DFT results

AlTi2N (space group P63/mmc, no. 194), carbon at an interstitial site, host N forced off its site and replaced there by C, exposed to 1 bar CH4 + 1 bar H2, compound formation suppressed by PBEsol on rescaled r2SCAN geometries (remark: not checked against measurements; the lowest interstitial has a host atom off its site, which may take a high barrier to reach; in the undisturbed crystal it would dissolve less, bind to vacancies more strongly and perhaps move faster) => log10 of the equilibrium concentration of dissolved C in atoms per host atom at 100 °C -15.7, log10 of the equilibrium concentration of dissolved C in atoms per host atom at 400 °C -6.3
H-covered Ge(001)-2×1, with its top layer of Si, band of the scissor of SiH2 bonded to two Ge (2 modes per cell) at the reacting site before the step H* + H* → H2(g) (with both atoms from the first of two neighbouring top atoms that aren't dimerised (SiH-H and SiH-H); each site atom also has an outer H), slab model with a cell area of 2.6 nm² by rev-vdW-DF2 (remark: not checked against measurements) => out-of-plane IR intensity per cell 29 km/mol
amorphous Si2N2O with 1.7 NH2, 3.4 OH and 3.4 NH per nm², surface Si atom (bonded to 2 O and N, and to C of the adsorbate; 1.7 Å below the adsorbate-free surface's top heavy atom) beside reacted CO (turned into CH2NO (with NH2 from the slab, on Si)), coverage 0.85 per nm² by r2SCAN on r2SCAN+rVV10 geometries (remark: one small patch, and a learned potential made the glass; the surface is metastable, as it has a lower form; other products may be lower) => Bader charge on Si in the ground state 3.08 e, Bader charge of Si with the core hole (hole charge included) 2.87 e
isolated slab with 5 metal-atom layers built from bulk ferroelectric Pca21 ZrO2 in the (101) orientation, uncapped clean surfaces, c-axis polar by r2SCAN+rVV10 (remark: the same calculation in HSE06 missed its lab check; it may have no barrier to the lower form; only metastable; the k-mesh can miss a band edge) => ionization energy from the bulk VBM at the positive polar surface 5.79 eV, bulk-based ionization potential (IP) of the negative polar face 7.18 eV
a single Ni adatom on Ag(111) under 1.5% of biaxial compression by transition-state theory on RPBE with r2SCAN+rVV10's prefactor (remark: not checked against measurements; only a scale, as the barrier is under 3 kT) => hopping rate per path in the easiest direction at 25 °C 3.2e+11 s⁻¹, hopping rate per path in the easiest direction at 100 °C 4.6e+11 s⁻¹, hopping rate per path in the easiest direction at 250 °C 7.1e+11 s⁻¹, hopping rate per path in the easiest direction at 400 °C 9e+11 s⁻¹
low-cristobalite SiO2(101) carrying 4.9 single (Q³) SiOH groups per 100 Å², reaction O-H* + SiH2(NMe2)2 → O-SiH2(NMe2)* + HNMe2 (first ligand exchange), computational cell spanning 1.63 nm^2 by RPBE//r2SCAN+rVV10 (remark: not checked against measurements; other bonds change too) => ΔE_rxn (separated reactants → separated products) -0.46 eV, energy of the adsorbed products relative to the separated reactants, prior to desorption -0.72 eV, E_des of the gas-phase product 0.26 eV
HfZrO4 (HZO) (space group Pc, no. 7), pair made of aluminum substituting for zirconium and tungsten substituting for hafnium, polar orthorhombic phase, Hf and Zr in alternate (001) planes, charge 0, spin 1/2, about C1 symmetry, nucleus: O with 1 W at 2.06 Å, 2 Zr at 2.12 to 2.24 Å, 1 Hf at 2.35 Å and 1 O at 2.37 Å, 2.06 Å from the atom with the most spin by r2SCAN on HSE06 geometries (remark: in a test radical the isotropic part was over 25% off the all-electron value) => Fermi contact hyperfine coupling a_iso of ¹⁷O -4.10 MHz, anisotropic ¹⁷O hyperfine coupling constant b (A∥ = a + 2b) -5.78 MHz
reaction Ni(acac)2* → Ni(CH3C(O)CHC(CH2)O)(acac)* + H* on Al-terminated NiAl(100), acac: acetylacetonate by rev-vdW-DF2 (remark: this method missed its lab check) => transition-state energy relative to the adsorbed reactant 0.84 eV, TS energy vs. gas-phase reactant -5.86 eV
transition state for the gas-phase abstraction reaction Ti(CH3)Cl3 + Cl → Ti(CH2)Cl3 + HCl, doublet PES by ωB97X-D3(BJ) => length of the breaking C–H bond 1.36 Å, Mayer bond order (MBO) of the C–H bond being broken 0.40, forming Cl–H bond length 1.48 Å, Mayer bond order between the bond-forming Cl and H atoms 0.58
bcc W Σ5 (310)[001] symmetrical tilt grain boundary containing Zn, solute in place of W, solute density per area 6.3 nm⁻² by PBEsol + Landauer transport (remark: the same calculation in r2SCAN missed its lab check on pure metals' clean boundaries; the solute changed the boundary's structure; may not be converged) => added area-specific resistance vs. the undoped boundary 0.7 fΩ m², AR 1.73 fΩ m², mean electron reflection probability 62.2 %, G/A (Landauer) 0.3595 ×10¹⁵ S/m²
HCOOH* → HCO* + OH* on N(CH3)2-precovered Mo(321) (3.6 N(CH3)2/nm²), periodic surface cell of 1.11 square nanometres by harmonic transition-state theory on RPBE//rev-vdW-DF2 (remark: only an estimate, as no saddle converged) => log₁₀ of the forward rate constant k_f (s⁻¹) at 200 °C 12.0, log₁₀ of the forward rate constant k_f (s⁻¹) at 300 °C 12.2, log₁₀ of the forward rate constant k_f (s⁻¹) at 400 °C 12.3, log10 of the reverse rate coefficient in s⁻¹ per surface site at 300 °C, for unit coverages of the reacting species -2.8
the reaction SiH3N(CH3)2* → SiH2N(CH3)2* + H* on Si-terminated tetragonal WSi2(112) precovered with 9.6 CO per nm², 1.24 nm² cell by optB88-vdW//rev-vdW-DF2 (remark: the same calculation in rev-vdW-DF2 missed its lab check on clean surfaces' barriers; the layer has a lower arrangement that the search missed; the barrier may be far too high, as the path may not begin at the reactant's lowest pose; the saddle has no imaginary mode on a rigid slab; the surface itself rearranges; counts from the reactant's rearranged layer; the search may have missed a lower arrangement of the layer; may include a further rebuilding of the surface; the layer is metastable) => change in transition-state energy from the clean surface, with both energies relative to the gas 1.00 eV